Crystal	Symmetry	System	Functional	Remark	Result
(CH$_{3}$)$_{3}$CNH$_{2}$* → (CH$_{3}$)$_{3}$CNH* + H* on Cp-precovered Mo(110) (2.3 Cp/nm²)	-	lateral cell area: 1.75 nm²	harmonic transition-state theory on optB88-vdW//rev-vdW-DF2	the same calculation in rev-vdW-DF2 missed its lab check on clean surfaces' barriers; any barrier to entering the layer is left out; may be too fast, as any rise to the separated fragments isn't counted	common logarithm of the reaction probability per surface collision from the gas phase at 300 °C, layer blocking not included -0.4
amorphous In-Ga-Zn oxide (In:Ga:Zn = 2:1:1)	-	H atom (neighbours Ga at 1.79 Å (which has 4 O), Zn at 1.99 Å (3 O), In at 2.07 Å (4 O); nearest O at 2.47 and 2.56 Å; H at 2.28 Å) at an O vacancy holding two H (charge +2; as one H on metal and a hydroxyl; the missing O was bonded to 1 In, 2 Ga and 1 Zn; nearest metals Ga at 1.7 Å, Zn at 2.0 Å, In at 2.2 Å, Ga at 2.9 Å and In at 3.8 Å)	LAK on r²SCAN geometries	such values missed their lab check, which had only other elements; a learned potential made the glass	²H NMR quadrupolar coupling parameter C_Q -0.028 MHz; η (EFG) 0.27
Ta$_{2}$N (tantalum heminitride)	P$\bar{3}$1m	Mg impurity, chemical potentials bounded by the elemental phases or spontaneous vacancy formation, competing compounds not considered	r²SCAN	this method missed its lab check	equilibrium E$_{a}$ for Ta-vacancy-assisted diffusion from the ground-state site, Ta-rich 6.36 eV; activation energy for Ta-vacancy-mediated diffusion at equilibrium under N-rich conditions, referenced to the most stable site 4.81 eV
AlCTa$_{2}$	P6$_{3}$/mmc	vacancy-mediated migration of Cd, substitutional on the Al site, paired with V_Al	RPBE on r²SCAN geometries	not checked against measurements	vacancy–solute binding energy, positive for attraction -0.02 eV